DFT results

| crystal | system | functional | remark | net number of Ru atoms deposited per unit area per cycle at 100 °C [atoms/nm²] | net number of Ru atoms deposited per unit area per cycle at 200 °C [atoms/nm²] |
|---|---|---|---|---|---|
| deposition of ruthenium on Ru(0001) by thermal ALD cycles of Ru(CH2CHCH2)2(1,5-C8H12)/H2 | doses: 10 Pa for 2 s then 100 Pa for 10 s, with 5 s purges, cod: 1,5-cyclooctadiene | a mean-field microkinetic model on r²SCAN+rVV10//rev-vdW-DF2 (worse than guessing on published processes) | this model missed its lab check; the model has no sink for the precursor's carbon, so any that stays limits growth; no growth of Ru, with solid C favoured; that may be false, as this functional puts deposition too far uphill | 0.00 | 0.00 |